{"compound": "orthorhombic Ga2 Te5", "space_group": "Cmc2_1, no. 36", "method": "r2SCAN+D3(BJ)", "volume per atom [Å³ per atom]": 32.3}
{"compound": "tetragonal Cr8 Rh1", "space_group": "I4/mmm, no. 139", "method": "DFT (PBEsol)", "volume per atom [Å³ per atom]": 11.5}
{"compound": "Ba4Sn2Bi5", "space_group": "P2/m", "method": "DFT-LDA", "volume per atom [Å³ per atom]": 35.8}
{"compound": "monoclinic Ba1 Ga5 Ir1 Rh1", "space_group": "C2/m, no. 12", "method": "HSE06 hybrid DFT", "volume per atom [Å³ per atom]": 20.2}